Simulation summary

| compound | system | method | remark | quadrupole coupling constant C_Q of ¹¹⁵In [MHz] |
|---|---|---|---|---|
| amorphous InGaZnO₄ generated with a cooling rate of 3 K/ps | In atom (bonded to 6 O at 2.14 to 2.27 Å), quenched structure 5, no defects | LAK on r2SCAN geometries | such values missed their lab check, which had only other elements; a learned potential made the glass | 170 |